potassium magnesium phosphide KMgP [Cmme], neutral interstitial H, under -4.5% of biaxial strain in the (110) plane (on the ordered crystal's own axes), 24-atom cell | r2SCAN meta-GGA | maximum atom-resolved spin moment: 0.164 μ_B
manganese cobalt zinc fluoride Mn2CoZnF8 [P2/m] | HSEsol | maximum atom-resolved spin moment: 4.646 μ_B
tapiolite FeTa2O6, (100) surface, 4.8 Å film | AM05 | maximum atom-resolved spin moment: 3.529 μ_B
vanadium tantalum telluride VTaTe4 [P2/m] | HSEsol | maximum atom-resolved spin moment: 1.936 μ_B